Simulation summary

Calculations on gaseous PtO2⁺ (doublet, cation of: platinum dioxide) with ωB97X-D3(BJ) yield a shortest Pt–O bond length (central atom to ligand) of 1.726 Å, a longest Pt–O distance from the central atom to a ligand of 1.755 Å and an angle subtended at Pt by two O atoms of 180 deg.
Calculations on gaseous PtO3⁺ (doublet, cation of: platinum trioxide) with ωB97X-D3(BJ) yield a shortest Pt–O bond length (central atom to ligand) of 1.711 Å, a longest Pt–O distance from the central atom to a ligand of 1.735 Å, a narrowest O–Pt–O angle of 113 deg and a largest O–Pt–O bond angle of 124 deg.